DFT results

Formula; System; Method; Remark; Result
Ru(0001) with one hcp-bound O atom per four top-layer Ru atoms (2×2 periodicity); C atom (bonded to 3 H and C) of intact adsorbed Pt(MeCp)Me3, at a coverage of 0.99/nm²; PBEsol ΔSCF on r2SCAN+rVV10 geometries; "its lab check passed, but had no case like this; partly dissociated, with a bond stretched by over 18%"; C 1s core-level binding energy (CLBE, Fermi-level reference, aligned to one measured peak) 284.90 eV
H at the Σ7 (321) symmetric tilt boundary with a [-111] tilt axis in fcc copper; interstitial segregant, 1.05 atoms/nm² of boundary; PBEsol + Landauer transport; "the same calculation in r2SCAN missed its lab check on pure metals' clean boundaries; may not be converged"; "ΔγGB (specific resistance change from the clean GB) 0.022 fΩ m²; area-specific resistance 0.177 fΩ m²; mean electron reflection probability 16.8 %; specific Landauer conductance (per unit area) 0.9527 ×10¹⁵ S/m²"
Sb atom dissolved interstitially in amorphous SiO2; charge state q = +1, lowest-energy site per supercell, averaged over supercells; DFT (r2SCAN); "this method missed its lab check; a learned potential made the glass"; shortest interatomic distance from Sb 2.24 Å
pair of neutral N and P atoms in vacuum; lowest-lying state found, measured from the free-atom dissociation limit; scalar-relativistic LDA; not checked against measurements; "interaction energy at a separation of 0.1 Å 7969.1 eV; interaction energy at a separation of 0.125 Å 5598.6 eV; interaction energy at a separation of 0.15 Å 4142.4 eV; interaction energy at a separation of 0.2 Å 2506.6 eV; interaction energy at a separation of 0.25 Å 1623.8 eV; interaction energy at a separation of 0.3 Å 1086.8 eV"